{"formula": "TiMo₃N₂", "sg": "Imm2, no. 44", "case": "(001) plane strained biaxially by +2%", "xc": "PET-MAD-S 1.6 (machine-learned potential)", "strain energy per atom [meV per atom]": 12.34, "average in-plane stress (σxx + σyy)/2 (tensile > 0) [GPa]": 7.889}
{"formula": "Li₂Mn₂CoO₈", "sg": "C2/m, no. 12", "case": "(001) plane strained biaxially by -2%", "xc": "MACE-MPA-0 (machine-learned potential)", "strain energy per atom [meV per atom]": 6.354, "average in-plane stress (σxx + σyy)/2 (tensile > 0) [GPa]": -4.970}
{"formula": "Pt10Tl2AsP", "sg": "Pmmm", "case": "-2.4% uniaxial strain along [100]", "xc": "PET-OMAD-S (machine-learned potential)", "strain energy per atom [meV per atom]": 3.209, "σ (uniaxial, tension positive) [GPa]": -2.599}
{"formula": "TaSiAs", "sg": "P4/nmm, no. 129", "case": "(001) plane strained biaxially by +0.5%", "xc": "PET-OMAD-S (machine-learned potential)", "strain energy per atom [meV per atom]": 0.724, "average in-plane stress (σxx + σyy)/2 (tensile > 0) [GPa]": 1.450}
{"formula": "wurtzite GaN", "sg": "P63mc", "case": "+2% uniaxial strain along [1-100]", "xc": "DFT-PBEsol", "strain energy per atom [meV per atom]": 3.993, "σ (uniaxial, tension positive) [GPa]": 5.771}
{"formula": "SbP", "case": "sheet, +4.5% biaxial strain in its plane", "xc": "DFT-PBE", "strain energy per atom [meV per atom]": 26.82, "average in-plane stress σ2D (+ tensile, − compressive) [N/m]": 1.751}
{"formula": "Ta2W3N5", "sg": "Cm", "case": "+1.5% biaxial strain in the (010) plane", "xc": "MACE-MPA-0 (machine-learned potential)", "strain energy per atom [meV per atom]": 8.664, "average in-plane stress (σxx + σyy)/2 (tensile > 0) [GPa]": 8.738}
{"formula": "RbYS₂", "sg": "R3̄m, no. 166", "case": "(112̄0) plane strained biaxially by -2%", "xc": "DFT-PBE", "strain energy per atom [meV per atom]": 6.763, "average in-plane stress (σxx + σyy)/2 (tensile > 0) [GPa]": -1.957}
{"formula": "alpha-quartz SiO₂", "sg": "P3₁21, no. 152", "case": "(0001) plane strained biaxially by -2%", "xc": "non-SCC DFTB (tight binding)", "strain energy per atom [meV per atom]": 2.463, "average in-plane stress (σxx + σyy)/2 (tensile > 0) [GPa]": -1.671}
{"formula": "BaCu3Ga4", "sg": "P4/mmm", "case": "+1.5% biaxial strain in the (001) plane", "xc": "PET-OMat-S (machine-learned potential)", "strain energy per atom [meV per atom]": 1.903, "average in-plane stress (σxx + σyy)/2 (tensile > 0) [GPa]": 1.096}
{"formula": "ordered Sn₀.₂₅Ge₀.₅Si₀.₂₅O₂", "sg": "Imm2, no. 44", "case": "(100) plane strained biaxially by +3%", "xc": "MACE-MPA-0 (machine-learned potential)", "strain energy per atom [meV per atom]": 27.17, "average in-plane stress (σxx + σyy)/2 (tensile > 0) [GPa]": 13.64}
{"formula": "ordered Ge₀.₃₇₅Si₀.₆₂₅", "sg": "Amm2, no. 38", "case": "-0.8% strain applied along the [010] axis", "xc": "Tersoff (force field)", "strain energy per atom [meV per atom]": 0.595, "σ (uniaxial, tension positive) [GPa]": -1.142}
{"formula": "TaW₂Mo₃", "sg": "Pm, no. 6", "case": "+0.75% strain applied along the [100] axis", "xc": "PET-MAD-S 1.6 (machine-learned potential)", "strain energy per atom [meV per atom]": 0.693, "σ (uniaxial, tension positive) [GPa]": 1.808}
{"formula": "ordered Mg₀.₂₅Zn₀.₇₅O", "sg": "P3m1, no. 156", "case": "ε = +4.5% along [0001], all other strain components zero", "xc": "rigid-ion Morse (force field)", "strain energy per atom [meV per atom]": 12.45, "σ (uniaxial, tension positive) [GPa]": 7.617}
{"formula": "Hg2Zn6S7Se", "sg": "P3m1", "case": "+2% biaxial strain in the (11-20) plane", "xc": "Stillinger-Weber (force field)", "strain energy per atom [meV per atom]": 5.898, "average in-plane stress (σxx + σyy)/2 (tensile > 0) [GPa]": 2.060}
{"formula": "ordered In₀.₅Al₀.₅Sb", "sg": "P4̄m2, no. 115", "case": "(001) plane strained biaxially by -2.25%", "xc": "DFT (r2SCAN)", "strain energy per atom [meV per atom]": 7.970, "average in-plane stress (σxx + σyy)/2 (tensile > 0) [GPa]": -1.808}